First-principles data

Compound  Space group  Case  Method  Remark  Substitutional energy [eV]
Co2 Cu1 Ge2  #13  substitutional Al on the Ge site (9-fold site), 1 in every 12 substituted  r2SCAN  -  -0.54
Cu1 Mg3 Y2  #166  substitutional Co on the Cu site, 1 in every 4 substituted  PBEsol  doubtful  0.72
B7P2As3Sb2  R3m  C substituting for B (next to 1 As and 3 P), 1 in 28  LDA  doubtful: it includes the strain energy of another functional's geometry  3.02
Ge3 Si10 Sn1  #160  substitutional In on the Ge site (site 2 of 3), 1 in every 9 substituted  SOGGA  doubtful: it includes the strain energy of another functional's geometry  0.90
beta-ZnC₂O₄  -  substitutional Ga on the Zn site, 1 in every 6 substituted  rVV10  -  1.17
Pt7 Sn1  #225  substitutional Ir on the Pt site (next to 12 Pt), 1 in every 28 substituted  PET-OMat-S (machine-learned potential)  -  0.28
Ga3 La4 Sn1  #25  substitutional Zn on the Ga site (site 1 of 3), 1 in every 12 substituted  PBEsol  -  0.86
O1 Ti1  #189  substitutional Pt on the Ti site (6-fold site), 1 in every 18 substituted  r2SCAN+rVV10  doubtful: it includes the strain energy of another functional's geometry  6.73
Mg1 Te3 Zn2  #4  substitutional Cd on the Zn site (site 1 of 2), 1 in every 8 substituted  SevenNet-l3i5 (machine-learned potential)  -  0.07
Hf4NiAl  I422  Ga substituting for Al, 1 in 4  PBEsol  -  -0.58
Cu3 In1  #139  substitutional Au on the Cu site (site 2 of 2), 1 in every 24 substituted  r2SCAN+D4+SOC  doubtful: it includes the strain energy of another functional's geometry  -0.20
Ga2 O3  #160  substitutional Sn on the Ga site (5-fold site), 1 in every 14 substituted  HSE06  doubtful: it includes the strain energy of another functional's geometry  3.62
A15 Mo₃Ge  #223  substitutional Pd on the Ge site, 1 in every 8 substituted  HSE06  -  0.86
La1 Ni6 Si4  #187  substitutional Bi on the Si site (9-fold site), 1 in every 12 substituted  PBEsol  -  2.72
Cl2 O5 Sb4  #14  substitutional Br on the Cl site, 1 in every 8 substituted  SevenNet-0 (machine-learned potential)  -  0.20
chalcopyrite CuInTe₂  -  substitutional Mn on the Cu site, 1 in every 10 substituted  r2SCAN+rVV10  doubtful  0.10
La2 O4 Sr1  #227  substitutional Sc on the La site, 1 in every 8 substituted  SevenNet-l3i5 (machine-learned potential)  -  0.13
ordered BaIn₃.₅Al₀.₅  #21  substitutional Pb on the In site (site 1 of 5), 1 in every 21 substituted  r2SCAN+SOC  doubtful: it includes the strain energy of another functional's geometry  0.30
Ir2 Mg1 Nb2  #127  substitutional Ta on the Nb site, 1 in every 12 substituted  r2SCAN  -  -0.06
Sb2SeTe2  P-1  Br substituting for Se (6-fold site), 1 in 6  OFR2  doubtful: it includes the strain energy of another functional's geometry  0.04
Au2 Nb3  #139  substitutional Mo on the Au site, 1 in every 10 substituted  OFR2  doubtful: it includes the strain energy of another functional's geometry  1.42
Ga2 N1 P1  #160  substitutional Al on the Ga site (next to 4 N), 1 in every 16 substituted  vdW-DF-cx  doubtful: it includes the strain energy of another functional's geometry  -1.50
Mo1 S2 Te2 W1  #11  substitutional I on the S site (next to 3 W), 1 in every 8 substituted  r2SCAN+D3(BJ)  -  0.90
Hg1 Mg2 Te4 Zn1  #115  substitutional Cd on the Zn site, 1 in every 4 substituted  r2SCAN  -  -0.13
Ge1 Na2 Se3  #14  substitutional S on the Se site (site 2 of 3), 1 in every 12 substituted  r2SCAN  -  -0.16
NiSi2  Fm-3m  Mn substituting for Si, 1 in 16  GAM  -  0.75
A15 Nb₃Ir  -  substitutional Al on the Nb site, 1 in every 24 substituted  SevenNet-0 (machine-learned potential)  -  -0.18
O4 V2 Zn1  #141  substitutional Si on the Zn site, 1 in every 4 substituted  r2SCAN  not the ground state; doubtful  -1.54
ordered Sn₀.₀₆₂₅Ge₀.₇₅Si₀.₁₈₇₅  #6  substitutional B on the Ge site (site 9 of 12), 1 in every 24 substituted  MACE-MPA-0 (machine-learned potential)  -  1.20
Rh9 Si2 Sn3 Y3  #189  substitutional Sc on the Y site, 1 in every 6 substituted  r2SCAN  -  0.20
HPbSeBr  C2/m  S substituting for Br, 1 in 6  GAM  doubtful: it includes the strain energy of another functional's geometry  2.21
VCuGa2  P4/mmm  Ag substituting for Cu, 1 in 8  r2SCAN  -  0.85